We ran r²SCAN (VASP) on Ga on Al's site at the antiphase boundary on (111) in Al3Sc (Pm-3m) (with a shift of 1/2[1-10]) (remark: not checked against measurements; no larger than its uncertainty) and found that its change in the fault energy per 1% of sites (of the Al sites, estimated for a dilute random solution) is 0.3 mJ/m².

We ran DFT (r2SCAN) on Ge on Au's site at the coherent twin boundary on (111) in Au (Fm-3m) (remark: this method missed its lab check) and found that its Δγ per 1% of sites (dilute random solution estimate) is -1.2 mJ/m².

When substitutional Ti solute on the Ru site at a coherent (111) twin boundary in ruthenium (Fm-3m) is calculated with DFT (r2SCAN) (remark: this method missed its lab check), the Δγ per 1% of sites (dilute random solution estimate) is -7.1 mJ/m².

When niobium on a hafnium site at an I2-type (0001) stacking fault in hafnium (P63/mmc) is calculated with DFT (r2SCAN) (remark: this method missed its lab check), the Δγ per 1% of sites (dilute random solution estimate) is -10.3 mJ/m².

When substitutional La on the Ir site at the (111) intrinsic stacking fault in iridium (Fm-3m) is calculated with DFT (r2SCAN) (remark: this method missed its lab check), the Δγ per 1% of sites (dilute random solution estimate) is -36.7 mJ/m².

We ran DFT (r2SCAN) on substitutional Se solute on the Cu site at a coherent (111) twin boundary in copper (Fm-3m) (remark: this method missed its lab check) and found that its Δγ per 1% of sites (dilute random solution estimate) is -6.1 mJ/m².

When selenium on a rhenium site at an I2-type (0001) stacking fault in rhenium (P63/mmc) is calculated with DFT (r2SCAN) (remark: this method missed its lab check; the reference site may not be converged), the Δγ per 1% of sites (dilute random solution estimate) is 23.6 mJ/m².

When silicon on an osmium site at an I2-type (0001) stacking fault in osmium (P63/mmc) is calculated with DFT (r2SCAN) (remark: this method missed its lab check; the reference site may not be converged), the Δγ per 1% of sites (dilute random solution estimate) is -27.5 mJ/m².

We ran r²SCAN (VASP) on substitutional As solute on the P site at a coherent (111) twin boundary in gallium phosphide (F-43m) (rotation twin, q = 0) (remark: not checked against measurements; no larger than its uncertainty) and found that its change in the fault energy per 1% of sites (of the P sites, estimated for a dilute random solution) is 0.0 mJ/m².

We ran r²SCAN (VASP) on substitutional P solute on the As site at a coherent (111) twin boundary in boron arsenide (F-43m) (rotation twin, q = 0) (remark: not checked against measurements; no larger than its uncertainty) and found that its change in the fault energy per 1% of sites (of the As sites, estimated for a dilute random solution) is 0.0 mJ/m².

When substitutional Ga on the In site at the (111) intrinsic stacking fault in indium arsenide (F-43m) (charge state 0) is calculated with r²SCAN (VASP) (remark: not checked against measurements; no larger than its uncertainty), the change in the fault energy per 1% of sites (of the In sites, estimated for a dilute random solution) is 0.1 mJ/m².

We ran DFT (r2SCAN) on antimony on a zirconium site at an I2-type (0001) stacking fault in zirconium (P63/mmc) (remark: this method missed its lab check) and found that its Δγ per 1% of sites (dilute random solution estimate) is -25.3 mJ/m².